First-principles data

Sn3GeSi10 in R3m by GGA-PBEsol -> formation energy per atom 0.11 eV per atom
K3SeO4F in I4/mcm, #140 by SevenNet-l3i5 (machine-learned potential) -> formation energy per atom -1.72 eV per atom
BaSrSbI in R3m, #160 by GGA-PBEsol -> formation energy per atom -1.46 eV per atom
intermetallic PtNi5 in P-62m, #189 by r²SCAN (remark: doubtful: it includes the strain energy of another functional's geometry) -> formation energy per atom -0.01 eV per atom
intermetallic TiPt7 in I4/mmm, #139 by PET-OMat-S (machine-learned potential) -> formation energy per atom -0.47 eV per atom
BeAg2GeO4 in I-4, #82 by HSE -> formation energy per atom -1.37 eV per atom
yttrium selenide (Y3Se2) in R-3m, #166 by GGA-PBEsol -> formation energy per atom -1.47 eV per atom
strontium titanium vanadium oxide (SrTiV2O8) in C2/m, #12 by GGA-PBEsol -> formation energy per atom -2.73 eV per atom
Zr4TiMg5 in P4/mmm by r²SCAN -> formation energy per atom 0.11 eV per atom
barium scandium oxide (Ba2Sc2O5) in P21/c, #14 by SevenNet-l3i5 (machine-learned potential) -> formation energy per atom -3.03 eV per atom
CdHg3Ge2Si2P8 in C2 by GGA-PBEsol -> formation energy per atom 0.00 eV per atom
platinum aluminum silicide (PtAl4Si) in P4/mmm, #123 by GGA-PBEsol -> formation energy per atom -0.46 eV per atom
intermetallic MoCu5 in P-62m, #189 by MACE-MPA-0 (machine-learned potential) -> formation energy per atom 0.25 eV per atom
intermetallic TiCo2 in Cmmm, #65 by SevenNet-0 (machine-learned potential) -> formation energy per atom -0.33 eV per atom
CaLa2Zn6 in P6/mmm by optB88-vdW -> formation energy per atom -0.36 eV per atom
magnesium tin oxide (Mg6SnO8) in Fm-3m, #225 by RPA@r2SCAN -> formation energy per atom -2.78 eV per atom